Calculated properties

[HSE06 hybrid DFT] tetragonal LaZnGa3 [I4mm, tetragonal], neutral Zn self-interstitial (Zn_i), 25 atoms per supercell: electronic density of states near the Fermi level (within about 0.4 eV) = 0.249 states/eV per atom
[DFT (PBEsol)] orthorhombic Ag7In2Ga2Sn [Cmmm, orthorhombic]: electronic density of states near the Fermi level (within about 0.4 eV) = 0.312 states/eV per atom
[DFT-LDA] RuAl6Si2 [P31m], neutral Al-on-Si antisite, 27-atom cell: electronic density of states near the Fermi level (within about 0.4 eV) = 0.323 states/eV per atom
[DFT-LDA] cubic NpS [Pm-3m, cubic]: electronic density of states near the Fermi level (within about 0.4 eV) = 2.451 states/eV per atom, spin polarisation in the vicinity of the Fermi level = 79.20 %, highest spin magnetic moment among all atomic sites = 3.728 μB [experimental value: NpS (Fm-3m): ordered moment = 0.9 μB (for Np, 4.2 K)]